Simulation summary

freestanding (111)-oriented HfO2 thin film 8 cation layers thick, cut from the ferroelectric orthorhombic Pca2_1 phase, polar axis: c, adsorbed H2O: 4 per face, cell area: 45 Å² / LDA on r²SCAN+rVV10 geometries (remark: not checked against measurements; some molecules are loosely bound and turn easily; sensitive to the arrangement of H) / ΔE_vac (P+ surface minus P− surface) -2.79 eV
freestanding (111)-oriented Hf0.5Zr0.5O2 thin film 5 cation layers thick, cut from the ferroelectric orthorhombic Pca2_1 phase, polarization along the c axis, alternating Hf/Zr layers, coverage of 1 HF per 45 Å² on each surface / PBEsol on r²SCAN+rVV10 geometries (remark: not checked against measurements; sensitive to the arrangement of H) / ΔE_vac (P+ surface minus P− surface) -1.36 eV